Task: estimate the HSE result for the Cu interstitial in B-Nb$_2$O$_5$ (remark: a lower state may be missing; a less sure level; less sure for a partly filled d or f shell; the host's gap is unsure; this method missed its lab check).
Answer: triple donor level (+2/+3) above E$_v$ 1.00 eV, triple donor level (+2/+3) below E$_c$ 3.17 eV, double donor level (+1/+2) above E$_v$ 2.59 eV and double donor level (+1/+2) below E$_c$ 1.58 eV

Task: estimate the HSEsol result for Ge substituting for Hf in hafnon (HfSiO$_4$) (lowest-energy structure taken separately for each charge) (remark: not checked against measurements).
Answer: donor level (0/+1) above E$_v$ 0.46 eV, pressure derivative of the (+1/0) level position above the valence-band maximum -7 meV/GPa and pressure derivative of the (+1/0) level depth below the conduction-band minimum 29 meV/GPa

Task: estimate the DD-r2SCAN result for the O interstitial in beta-Si$_3$N$_4$ (M$_{tot}$ = 1 μ_B at q = -1, M$_{tot}$ = 0 μ_B at q = -2) (remark: one charge is never the lowest (negative U)).
Answer: double acceptor level (−2/−1) above E$_v$ 2.98 eV and double acceptor level (−2/−1) below E$_c$ 3.97 eV

Task: estimate the HSE06 on r2SCAN geometries result for Ru interstitial in hydrogenated amorphous silicon carbonitride (a-SiCN:H, 21 at.% H) (averaged over the lowest-energy site in each cell) (remark: not checked against measurements; the glass is a bond-switching model; the guest binds to a flaw of the glass in some cells).
Answer: donor level (0/+1) above E$_v$ 0.57 eV and acceptor level (−1/0) above E$_v$ 2.41 eV